Calculated properties

hexagonal CsAu$_{3}$ (P$\bar{6}$2m, no. 189); r²SCAN, from the optical spectrum; free-carrier plasma energy 6.04 eV
tetragonal ZrNbN (P4/nmm, no. 129); r²SCAN; volumetric mass density 7.58 g/cm3; decomposition energy (negative if stable) 41 meV per atom; energy of cohesion 6.88 eV atom⁻¹; density of states at the Fermi level 0.46 per eV per atom
triclinic Sr$_{4}$GeSiB$_{4}$O$_{14}$ (P1, no. 1); HSE; calculated lowest direct bandgap 6.10 eV
Co2FeAu3O6 (C2/m), (010) surface; r²SCAN+U; E$_{surf}$ 0.97 J m-2
cubic LiNbIrGa (F$\bar{4}$3m, no. 216); r²SCAN+rVV10; rigidity modulus 91 GPa; elastic modulus (E) 235 GPa
rhombohedral LiGa$_{3}$Al$_{6}$SnAs$_{10}$ (R3m, no. 160); r²SCAN; average volume per atom 23.3 Å^3/atom
rhombohedral ordered ZnGa$_{0.5}$Al$_{0.5}$ (R$\bar{3}$m, no. 166); r²SCAN+rVV10; a-axis plasma frequency 9.43 eV; plasma frequency ω$_{p}$ along b 9.43 eV; plasma energy along the c direction 9.90 eV; largest plasma energy ħω_p along any direction 9.90 eV
orthorhombic Rb$_{6}$O (Cmmm, no. 65); optB86b-vdW; average volume per atom 60.5 Å^3/atom
tetragonal AgZnAuSiTe$_{4}$ (I$\bar{4}$, no. 82), temperature: 300, bands: hse06, carriers: electrons, doping: 19; strained cells' stresses (r²SCAN+rVV10); P-wave modulus M as provided to AMSET 79 GPa
rhombohedral CaCo$_{2}$GeO$_{6}$ (R$\bar{3}$, no. 148); r²SCAN+rVV10; incompressibility 138 GPa
tetragonal K$_{4}$(O$_{2}$)Cl$_{2}$ (I4/mmm, no. 139); r²SCAN+rVV10; formation energy per atom -1.70 eV atom⁻¹
orthorhombic MgCu$_{6}$Ga$_{6}$ (Immm, no. 71), (031) facet; r²SCAN; work function 4.46 eV
orthorhombic WSi$_{2}$ (C222, no. 21); GGA-PBEsol; calculated band gap E$_{g}$ 0.00 eV [experiment: WSi2 (hexagonal, P6222): band gap 0.4 eV (film, resistivity vs temperature)]
hexagonal Ti$_{7}$NbN$_{8}$ (P6$_{3}$/mmc, no. 194), (10$\bar{1}$3) facet; r²SCAN; E$_{surf}$ 2.64 J m-2
monoclinic In$_{3}$Te$_{2}$Se$_{2}$ (C2/m, no. 12); r²SCAN+rVV10; volumetric mass density 6.44 g/cm3; decomposition energy (negative if stable) 35 meV per atom; energy of cohesion 3.12 eV atom⁻¹; density of states at the Fermi level 0.21 per eV per atom
orthorhombic Ba$_{6}$PdTi$_{2}$O$_{11}$ (Immm, no. 71), gap: HSE06, wavelength: 589, thickness: 500; an independent-particle absorption spectrum (r²SCAN, shifted to HSE06's gap); calculated absorption onset relative to the band gap 1.22 eV; n at 589 nm 2.20; birefringence at 589 nm 0.118
rhombohedral Li$_{6}$La$_{4}$Se$_{7}$ (R$\bar{3}$m, no. 166); r²SCAN+rVV10; formation energy per atom -1.81 eV atom⁻¹
monoclinic Sc$_{2}$Zr$_{3}$N$_{6}$ (C2/m, no. 12); r²SCAN; rigidity modulus 130 GPa; elastic modulus (E) 319 GPa
cubic Ag$_{3}$NbSe$_{4}$ (P$\bar{4}$3m, no. 215), temperature: 300; derived from AMSET without the carriers' screening of phonons (r²SCAN's bands fitted to HSE06's, with spin-orbit coupling), and from the phonons' Boltzmann equation (r²SCAN+rVV10); dimensionless figure of merit at 900 K, optimised over electron concentration, with the phonon thermal conductivity scaled from 300 K 1.48
orthorhombic RbPrCdSe$_{3}$ (Cmcm, no. 63); HSE (remark: 4f levels left out); calculated lowest direct bandgap 2.85 eV
monoclinic AsTe$_{2}$ (P2$_{1}$/c, no. 14); r²SCAN+rVV10; incompressibility 20 GPa
hexagonal Os$_{3}$IrB$_{4}$ (P$\bar{6}$m2, no. 187); r²SCAN; formation energy per atom -0.23 eV atom⁻¹
cubic LiCuSb (F$\bar{4}$3m, no. 216); phonons alone in PBEsol, at 300 K; electron mean free path at 300 K 13.9 nm
cubic KBaInWO$_{6}$ (F$\bar{4}$3m, no. 216); r²SCAN; magnetization M 0.00 μB per atom
tetragonal Sc$_{2}$Co (I4/mcm, no. 140), double counting: fixed, bands: r2scan, kelvin: 600; r²SCAN+DMFT at 600 K with a fixed double counting (remark: with mostly assumed scattering); paramagnetic-state electron thermal conductivity at 600 K from dynamical mean-field theory 24.7 W/(m K)
cubic MgAgP (F$\bar{4}$3m, no. 216), temperature: 300; HSE; κ$_{L}$ along c at 300 K (HSE06, phonon BTE) 3.10 W/(m K)
YMg5Rh (Cmcm); GGA-PBEsol; average volume per atom 21.4 Å^3/atom
cubic ZrRuTe (F$\bar{4}$3m, no. 216), temperature: 900, bands: hse06, carriers: holes, doping: 19; strained cells' levels (r²SCAN, without spin-orbit coupling); DP constant for holes 1.3 eV
monoclinic Re$_{8}$RuOs (Pm, no. 6); r²SCAN; volumetric mass density 20.40 g/cm3; decomposition energy (negative if stable) 6 meV per atom; energy of cohesion 7.52 eV atom⁻¹; density of states at the Fermi level 0.73 per eV per atom
tetragonal MgHf$_{2}$ZrN$_{4}$ (I4/mmm, no. 139), (100) facet; r²SCAN; work function 1.95 eV
TlF (Cmcm); HSE; valence band complexity factor N$_{v}$*K* from HSE06 3.0; minimum effective mass of holes over all directions at the HSE06 level 0.47 m_e; HSE06 hole effective mass along the heaviest direction 2.96 m_e; minimum vertical separation between the two highest valence bands near the VBM (HSE06) 1.31 eV; assured N$_{v}$*K* for holes (HSE06) 3.0; assured valence-band density of states effective mass at the HSE06 level 2.05 m_e
hexagonal ZnGa$_{4}$ON$_{4}$ (P6$_{3}$mc, no. 186); r²SCAN; phononic thermal conductivity κ$_{ph}$ parallel to the crystallographic a axis at 300 K from the BTE at the r2SCAN level 88.05 W/(m K); lattice thermal conductivity along the b axis at 300 K (BTE, r2SCAN) 88.05 W/(m K); r2SCAN BTE lattice thermal conductivity along c at 300 K 49.67 W/(m K); phonon mean-free-path at a normalised accumulated thermal conductivity of 0.5 at 300 K (Peierls–Boltzmann equation, r²SCAN) 235.9 nm; direction-averaged phonon thermal conductivity of the isotopically pure crystal at 300 K from the Boltzmann transport equation with r2SCAN 83.93 W/(m K); 4ph scattering rate Γ$_{4ph}$ normalised by the total rate for heat-carrying modes at 300 K (BTE with r2SCAN force constants) 4.8 %